CuFe5N4 (P4/mmm) by r2SCAN => E_f 0.05 eV atom⁻¹
CaAg2VO4 (P-1) by r2SCAN+U => E_f -1.91 eV atom⁻¹
MnGaO3 (Pnma) by r2SCAN => cell volume per atom 10.4 Å^3/atom
LiMn2Ga (Fm-3m), (2 1 0)-oriented surface by r2SCAN => work function φ 3.71 eV